Q: What does r2SCAN+rVV10 give for Ti4CNF4 (P2/m, No. 10)?
A: The computed bandgap is 0.0 eV.

Q: What does r2SCAN give for LiLaAs2 (P4/nmm, No. 129)?
A: The computed bandgap is 0.0 eV.

Task: estimate the r2SCAN result for Ba3Zn2As2O2 (C2/m, No. 12).
Answer: ρ 5.97 g/cm^3, energy relative to competing phases 48 meV/atom and cohesive energy E_c 3.94 eV atom⁻¹

Task: estimate the r2SCAN result for L12 ZrIr3 (Pm-3m).
Answer: enthalpy of formation -0.8 eV atom⁻¹

Task: estimate the r2SCAN result for AcNiPb (P-6m2, No. 187).
Answer: magnetization M 0.0 μ_B/atom

Q: What does HSE06 give for PbV2Cl6 (R3)?
A: The computed minimum vertical gap between the valence and conduction bands is 3.24 eV.

Q: What does r2SCAN give for NaNi2O4 (Pm)?
A: The mean atomic volume is 11 A^3/atom.

Task: estimate the r2SCAN result for HfO2 (C2/m, No. 12).
Answer: enthalpy of formation -3.7 eV atom⁻¹
In the lab, HfO2 (phase not stated) shows a formation enthalpy of -1140 kJ/mol (298 K).

Q: What does r2SCAN give for TlSbSe2 (C2/c, No. 15)?
A: The conduction-band effective mass is 0.38 m_0.

Q: What does the Bethe-Salpeter equation (on r2SCAN's bands) give for delta-UO3?
A: The BSE binding energy of the lowest singlet exciton is 0.363 eV and the E(S_1) − E(T_1) is 156.7 meV.

Task: estimate the r2SCAN+rVV10, calibrated result for Sn(SO4)Br2 (P-1).
Answer: δ_IS(¹¹⁹Sn) 0.72 mm/s

Q: What does HSE06 give for Ba2ZnN2 (I4/mmm, No. 139)?
A: The assured DOS mass m_d* for electrons from HSE06 is 1.23 m_0, the p-type Fermi surface complexity factor calculated with the HSE06 hybrid functional is 1.2, the m*_DOS,h (HSE06) is 0.94 m_0, the smallest principal hole effective mass (HSE06) is 0.62 m_0, the largest principal hole effective mass (HSE06) is 2.36 m_0 and the min[E_VB1(k) − E_VB2(k)] for the top two valence bands near the VBM (HSE06) is 0.13 eV.

Task: estimate the optB86b-vdW result for TlScO2 (Pmmn, No. 59).
Answer: magnetization M 0.0 μ_B/atom

Q: What does HSE06 give for Li5TiN3 (Imm2, No. 44)?
A: The computed minimum vertical gap between the valence and conduction bands is 4.51 eV.

Q: What does r2SCAN+rVV10 give for Na2PdS2 (Immm, No. 71)?
A: The lowest optical phonon frequency at Γ is 106 1/cm and the wavenumber of the highest vibrational mode at the Brillouin zone center with TO–LO splitting is 350 1/cm.

Task: estimate the r2SCAN result for MgAg7 (P4/mmm, No. 123).
Answer: mean atomic volume 17 A^3/atom

Q: What does r2SCAN+rVV10 give for RbCuZnI6 (P2, No. 3)?
A: The magnetization M is 0.0 μ_B/atom.

Q: What does DD-RSH-CAM with spin-orbit coupling give for Cs3KHBr5 (P63/m, No. 176)?
A: The computed bandgap is 7.4 eV.

Q: What does r2SCAN give for YbCdGe (P-62m, No. 189)?
A: The magnetization M is 0.0 μ_B/atom.

Q: What does r2SCAN give for InCN2 (R-3m)?
A: The enthalpy of formation is 0.2 eV atom⁻¹.

Q: What does r2SCAN+rVV10 give for CsRbLiAlH6 (F-43m, No. 216)?
A: The ρ is 3.09 g/cm^3 and the cohesive energy E_c is 2.44 eV atom⁻¹.

Q: What does r2SCAN, for the best-conducting or the mean polarisation give for Mg3In (P63/mmc, No. 194)?
A: The lowest plasmon energy for the most conductive or the average polarisation is 11.55 eV.

Q: What does r2SCAN give for YbAg8 (I41/amd)?
A: The ρ is 9.90 g/cm^3, the cohesive energy E_c is 2.83 eV atom⁻¹ and the N(E_F) is 0.458 per eV per atom.

Task: estimate the Boltzmann equation in PET-MAD, on a structure that the potential relaxed and DFT didn't result for LiRhF4 (Cmmm, No. 65) (temperature: 300).
Answer: relative coherence contribution to the lattice thermal conductivity at 300 K (BTE, machine-learned potential) 2 %, MLIP-BTE ratio of four-phonon to total scattering for heat-conducting modes at T = 300 K 19 % and thermal-conductivity-weighted median phonon mean free path at 300 K from the BTE with a machine-learning interatomic potential 14.8 nm